Ba2ZnAlGe2 (space group P-6m2) by PBEsol with the coupling to phonons → Sommerfeld constant γ 16.74 mJ/(mol K²)
orthorhombic Ac$_3$GaO$_6$ (space group #36), start: r²SCAN by GW (G0W0@r2SCAN) → calculated band gap E$_g$ 5.4 eV
monoclinic SrAs$_2$ (space group #11) by r2SCAN+rVV10 → V/N 25 Å³/atom
tetragonal thallium gallium telluride (TlGaTe$_2$) (space group #140) by r2SCAN, of the electrons alone → optical birefringence 0.162, index of refraction 3.427
Rb2SeBr2Cl4 (space group I4/mmm) by r2SCAN+rVV10 → V/N 29 Å³/atom
Ca3Pd7B2 (space group R-3m) by r²SCAN → V/N 17 Å³/atom
rhombohedral antimony triiodide by rev-vdW-DF2 → magnetic moment 0.0 μ_B/atom
hexagonal Zr$_2$NS (space group #194) by r²SCAN → heat of formation -1.8 eV atom⁻¹
NaBCl4 (space group I41/a) by r²SCAN → ρ$_{calc}$ 1.93 g cm⁻³, E$_{coh}$ 3.47 eV atom⁻¹
rhombohedral YInS$_2$ (space group #166) by r²SCAN → ρ$_{calc}$ 4.32 g cm⁻³, signed distance to the hull of all other phases (positive above) 58 meV atom⁻¹, E$_{coh}$ 4.73 eV atom⁻¹
DyBO3 (space group R-3c) by r²SCAN → V/N 12 Å³/atom
monoclinic NbO$_2$(ClO$_2$) (space group #4) by r²SCAN → high-frequency dielectric constant 4.61
stannite Cu$_2$BeSnS$_4$ by the Wannier-Mott model (on r2SCAN's masses and permittivity) → a$_{exc}$ (Wannier-Mott) 45.6 angstrom, Wannier–Mott exciton Rydberg energy Ry* 0.018 eV
LiScO2 (space group I41/amd) by r²SCAN (remark: without LO-TO splitting) → ω$_{max}$(Γ) 520 cm^-1
monoclinic BiBr$_2$Cl (space group #12) by HSE06 → calculated direct band gap 3.71 eV
triclinic Ni$_{11}$P$_4$ (space group #1) by r²SCAN → V/N 11 Å³/atom
monoclinic K$_2$Ta$_2$WO$_9$ (space group #8), spin polarisation off by r²SCAN → ρ$_{calc}$ 6.93 g cm⁻³, E$_{coh}$ 6.39 eV atom⁻¹
triclinic Hg$_6$Sb$_2$OF$_{12}$ (space group #1) by HSE06 → calculated band gap E$_g$ 3.2 eV
monoclinic RbTlC$_4$O$_4$ (space group #8) by DD-r2SCANH with spin-orbit coupling → calculated band gap E$_g$ 4.7 eV
trigonal lithium strontium orthosilicate (Li$_2$SrSiO$_4$) (space group #152) by r²SCAN → V/N 11 Å³/atom
orthorhombic cesium zirconate (Cs$_2$ZrO$_3$) (space group #63) by HSE06 → calculated band gap E$_g$ 5.4 eV
monoclinic TaNbTe$_2$I$_2$ (space group #12) by r2SCAN+rVV10 → V/N 29 Å³/atom
orthorhombic Mo$_2$GaAlB$_2$ (space group #38) by r²SCAN → ρ$_{calc}$ 7.44 g cm⁻³, signed distance to the hull of all other phases (positive above) 14 meV atom⁻¹, E$_{coh}$ 5.42 eV atom⁻¹, DOS(E$_F$) 0.22 per eV per atom
hexagonal Ni$_3$Pd$_3$Ge$_2$Si (space group #189) by LDA → ρ$_{calc}$ 9.86 g cm⁻³, DOS(E$_F$) 0.26 per eV per atom